Computed values

We ran r2SCAN+rVV10 on C2H7B7ClIP2 (space group P2_1/c, no. 14) and found that its number of 2p electrons per carbon atom in filled states is 3.3, its number of 1s electrons per hydrogen atom in filled states is 0.8, its DOS-weighted average of E − E_VBM over occupied H 1s states is -4.57 eV, its number of 2p electrons per boron atom in filled states is 2.3, its number of 3p electrons per phosphorus atom in filled states is 2.9 and its number of 5p electrons per iodine atom in filled states is 5.1.

We ran r2SCAN on YSc3Ni2 (space group C2/m, no. 12) and found that its interband part of Im ε(ω) at a photon energy of 0.5 eV is 59, its interband part of Im ε(ω) at a photon energy of 0.75 eV is 48, its interband part of Im ε(ω) at a photon energy of 1 eV is 41, its interband part of Im ε(ω) at a photon energy of 1.25 eV is 28, its interband part of Im ε(ω) at a photon energy of 1.5 eV is 19 and its interband part of Im ε(ω) at a photon energy of 2 eV is 15.

When Mg2UTeO8 (space group Cmmm, no. 65) is calculated with r2SCAN, the VB1–VB2 splitting is 0.36 eV.

When LaRhZn2 (space group Pmmn) is calculated with r2SCAN, the cell volume per atom is 19.4 Å3/atom.

We ran r2SCAN+rVV10 on LaPoI (space group Pmmn, no. 59) and found that its conduction-band effective mass is 1.20 m_0.

When LiPdCl4 (space group P-1, no. 2) is calculated with r2SCAN+rVV10, the Vzz(Li) is 0.034 ×10²¹ V/m², the EFG asymmetry parameter η at the Li site is 0.83, the magnitude of the Li quadrupole coupling constant is 0.033 MHz and the Li NQR frequency ν_NQR (highest line) is 0.018 MHz.

We ran r2SCAN+rVV10 on Ga2TaNb2S6 (space group R32) and found that its magnitude of the Ta quadrupole coupling constant is 901 MHz, its Ta NQR frequency ν_NQR (highest line) is 193 MHz, its Vzz(Nb) is -2.15 ×10²¹ V/m², its EFG asymmetry parameter η at the Nb site is 0.00, its magnitude of the Nb quadrupole coupling constant is 16.6 MHz and its Nb NQR frequency ν_NQR (highest line) is 2.77 MHz.

When Y6Cu2Au (space group Immm, no. 71) is calculated with r2SCAN, the width of the energy range where the principal components of Re ε differ in sign is 0.00 eV and the absorptive part ε2 of the interband dielectric function averaged from 800 to 2500 nm is 39.

When RbLa9Ir4O24 (space group I4/m, no. 87) is calculated with r2SCAN, the separation of the two highest valence bands in the VBM spin channel is 0.05 eV.

We ran r2SCAN on Sr3Ag4Ge4 (space group Immm, no. 71) and found that its interband part of Im ε(ω) at a photon energy of 0.5 eV is 49, its interband part of Im ε(ω) at a photon energy of 0.75 eV is 30, its interband part of Im ε(ω) at a photon energy of 1 eV is 17, its interband part of Im ε(ω) at a photon energy of 1.25 eV is 15, its interband part of Im ε(ω) at a photon energy of 1.5 eV is 9.7 and its interband part of Im ε(ω) at a photon energy of 2 eV is 8.9.

We ran r2SCAN on La2ZnSn2 (space group C2/m, no. 12) and found that its calculated Eg (with SOC) is 0.00 eV.

When Li2MnF6 (space group P-3m1) is calculated with r2SCAN+U, the conduction-band effective mass is 42.00 m_0.

We ran r2SCAN on Mg2PtO4 (space group Imma, no. 74) and found that its electron m* (∥ b) is 0.62 m_0, its a-axis electron effective mass is 0.84 m_0 and its electron effective mass along the c axis is 1.0 m_0.

When C24H30Fe4O14 (space group P-1, no. 2) is calculated with r2SCAN+rVV10, the mean Bader basin volume V_Bader of Fe is 8.5 Å3, the mean Bader basin volume V_Bader of H is 7.0 Å3, the mean Bader basin volume V_Bader of C is 7.1 Å3 and the mean Bader basin volume V_Bader of O is 14.6 Å3.

When Ga2VO4 (space group Imma, no. 74) is calculated with r2SCAN+U, the stiffness matrix element C44 is 91.6 GPa, the stiffness matrix element C55 is 88.9 GPa and the stiffness matrix element C66 is 65.7 GPa.

We ran r2SCAN on Ti3PN2 (space group P63/mmc) and found that its mean Bader basin volume V_Bader of Ti is 8.4 Å3, its mean Bader basin volume V_Bader of P is 18.7 Å3 and its mean Bader basin volume V_Bader of N is 11.7 Å3.